First-principles data

PBEsol gives chlorine substituting for sulfur complexed with hydrogen at an interstitial site (Cl_S–H_i) in 2H-WS2 (2H polytype, at the measured lattice, charge -1, Cs symmetry, local vibrational mode: the highest of 5, mainly a stretch of W-H) a harmonic frequency of 1348 1/cm.

rev-vdW-DF2 predicts that the band of the Si-N stretch of NH2 bonded to Hf and Si (the higher in wavenumber of 2 such; one mode per cell) at the reacting site after the step N-H* + N-Hf(NH2)3* → (N)2Hf(NH2)2* + NH3 (earlier: HfCl4 binds at N-H and loses Cl as HCl, then NH3 replaces the grafted group's Cl with NH2, releasing HCl (three times)) on β-Si3N4(0001) with 6.0 NH2/nm² and 6.0 NH/nm² (1.5 nm² cell) (remark: such values missed their lab check in r2SCAN+rVV10; the product may have lower forms) has a harmonic vibrational frequency of 786 1/cm.